Simulation summary

[r2SCAN+rVV10] clean GaAs(001) with the β2(2×4) reconstruction, reaction CCl4(g) → CCl3* + Cl* (dissociative adsorption; CCl3 goes to the As atom and Cl to the Ga atom) at a threefold atom at the trench's edge and the dimer atom that it bears (bare Ga and bare As), 2.55 nm² cell (remark: a carrier lies partly on the slab's underside): C-As bond length of the newly formed bond in the product = 2.01 angstrom, Cl-Ga bond length of the newly formed bond in the product = 2.17 angstrom
[PBEsol on r2SCAN geometries] Ta2N (ditantalum nitride) (P-31m), lanthanum diffusion via vacancies, on Ta's site, paired with a vacancy of Ta (remark: the same calculation in r2SCAN missed its lab check): diffusion activation energy at constant vacancy concentration = 3.33 eV